DFT results

LaGaO3(001) [Pnma] with a Rh(110) [Fm-3m] overlayer by r2SCAN+rVV10 (remark: this method failed a lab check: work of separation) -> interface separation energy 1.85 J m-2
SrTa2Ir2(001) surface (I4/mmm) by r2SCAN meta-GGA -> work function 2.48 eV